r2SCAN+U+V predicts that Ni2Mn3F10 (space group C2/m, #12) (element: Mn) has a mean U by linear response in r2SCAN of 4.62 eV and a mean V to the ligands by linear response in r2SCAN of 1.01 eV.
DFT-r2SCAN predicts that Cu2MnVS4 (space group P-42m) has a formation energy of -0.79 eV/atom.
r2SCAN+U+rVV10 predicts that CsVBr3 (space group P63/mmc, #194) has a net magnetic moment of 0.00 μB/atom.
DFT-r2SCAN gives CsK(SCN)2 (space group P1, #1) a net magnetic moment of 0.00 μB/atom.
DFT-r2SCAN gives Na2BaMnO4F (space group I4/mcm, #140) a density of 4.25 g/cm³, an energy above competing phases of 10 meV/atom and a cohesive energy of 4.61 eV/atom.
DFT-HSE06 predicts that SrIF (space group P4/nmm) has a calculated band gap of 5.44 eV.
r2SCAN+rVV10 predicts that (NH4)2(Br3)Br (space group P2221, #17) has a volume of 14.8 Å³/atom.
r2SCAN+U predicts that Ag2MnO3 (space group R-3m, #166) has a largest atomic moment of 2.86 μB, a magnetisation of 0.42 T, a size of the spin polarisation at Fermi level of 73 % and a lead of parallel spins over the best other order of 9 meV per magnetic atom.
DFT-PBE predicts that Lu2Pt2Sn (space group P42/mnm, #136) has a formation energy of -1.09 eV/atom.
r2SCANh gives Hf2SnO6 (space group P21/c, #14) a formation energy of -3.13 eV/atom.
DFT-r2SCAN predicts that Pb2CrTaO6 (space group Fm-3m) has a formation energy of -2.22 eV/atom.
DFT-r2SCAN predicts that IrPdPt7Pb (space group I4/mmm) has a density of 19.59 g/cm³, an energy above competing phases of 37 meV/atom, a cohesive energy of 5.43 eV/atom and a states at Fermi level of 0.92 per eV per atom.
r2SCAN+rVV10 gives TiPtGa (space group P63/mmc, #194) a net magnetic moment of 0.00 μB/atom.
PBEsol+DMFT at 600 K with a fixed double counting predicts that Ti2MnCu (space group P4/nmm, #129) has a magnetic ions' share of the states at the poorer edge of the gap by DMFT, taken as 0 if there is no gap or a wide band sets it of 0.0 % and a mean lasting moment of the Mn atoms by DMFT of 0.2 μB.
r2SCAN+rVV10 gives MgRuSe2 (space group P-3m1, #164) a density of 6.44 g/cm³, an energy above competing phases of 231 meV/atom and a cohesive energy of 4.19 eV/atom.
r2SCAN+U gives NaBiFe2O5 (space group P4/mmm, #123) a volume of 12.8 Å³/atom.
DFT-r2SCAN predicts that Heusler LuNi2Sn (space group Fm-3m) has a net magnetic moment of 0.00 μB/atom.
DFT-r2SCAN gives NiFe2VO6 (space group Pc) a largest atomic moment of 3.71 μB and a lead of parallel spins over the best other order of -155.6 meV per magnetic atom.
DFT-HSE06 gives Cs2NaP (space group P63/mmc, #194) a calculated least direct gap of 1.19 eV.
DFT-r2SCAN gives NaEuO2 (space group R-3m, #166) a volume of 14.5 Å³/atom.
DFT-r2SCAN predicts that MgVSiO4 (space group Imma) has a volume of 9.9 Å³/atom.
DFT-r2SCAN predicts that Mn2CuGe (space group P4/mmm, #123) has a largest atomic moment of 3.75 μB, a magnetisation of 0.00 T, a size of the spin polarisation at Fermi level of 0.0 % and a lead of parallel spins over the best other order of -52.8 meV per magnetic atom.
DFT-r2SCAN predicts that Ba2Cd15Zn2 (space group R-3m, #166) has a formation energy of -0.17 eV/atom.
DFT-HSE06 predicts that TaI3Br (space group Pm, #6) has a calculated least direct gap of 1.67 eV and a calculated band gap with spin-orbit coupling of 1.21 eV.
DFT-r2SCAN predicts that Tl2Mo6Te3S3 (space group P-62m) (no spin) has a bulk modulus of 41 GPa.
DFT-PBE gives Ta2CoB2 (space group Immm, #71) a net magnetic moment of 0.00 μB/atom.
r2SCAN+rVV10 gives double perovskite NaLa2TaO6 a density of 7.01 g/cm³, an energy above competing phases of -8 meV/atom and a cohesive energy of 6.90 eV/atom.
DFT-r2SCAN gives Mg3Fe2H14 (space group P-4, #81) a density of 2.48 g/cm³, an energy above competing phases of 65 meV/atom and a cohesive energy of 2.64 eV/atom.
r2SCAN+U gives RbCrF3 (space group P4/mbm, #127) a density of 4.22 g/cm³ and an energy above competing phases of 34 meV/atom.
r2SCAN+rVV10 gives La4O4Se3 (space group Amm2) a density of 6.19 g/cm³, an energy above competing phases of -36 meV/atom and a cohesive energy of 6.47 eV/atom. Measurements on it find a density of 6.18 g/cm³ (X-ray density).
diffusion Monte Carlo on cohesion (with LDA's fixed nodes) predicts that AlPNCl5 (space group P-1) has a cohesive energy by diffusion Monte Carlo of 3.52 eV per atom.
DFT-r2SCAN gives Ba3Mn2Fe2O8 (space group P1, #1) a net magnetic moment of 0.00 μB/atom.